DFT results

When bcc Mo symmetric tilt Σ9 (114)/[1-10] GB with W solute (substituting for Mo 3.6 Å from the boundary plane, one solute atom per 0.84 nm²) is calculated with r²SCAN (remark: this method missed its lab check), the E_seg vs. substitutional solute in bulk Mo (E_seg < 0: segregation favored) is 0.03 eV.